Calculated properties

Cd5SSeTe3 in R3m, no. 160, uniaxially strained by +1.6% along [0001], zero transverse strain by Stillinger-Weber (force field) (remark: without LO-TO splitting) → ω_max(Γ) 334 cm-1
Mg6PtGa2 in P-62m, no. 189 by r2SCAN → density of states N(E) averaged over approximately EF ± 0.2 eV 0.316 states/eV per atom
CdSc2S4 in P-42m, no. 111 by N12 → elastic tensor component C13 23.02 GPa, elastic tensor component C33 35.14 GPa, elastic tensor component C44 15.43 GPa, Poisson's ratio (Voigt–Reuss–Hill average) 0.322, vL (polycrystal) 3.833 km s⁻¹, speed of sound (shear waves, polycrystal) 1.964 km s⁻¹
Rb3Na2I5 in Immm, no. 71 by HISS → cell volume per atom 41.8 Å^3/atom